Computed values

1. Cu₂Al₂SeS₃(20-1) (C2, no. 5): r²SCAN surface energy 0.58 J/m2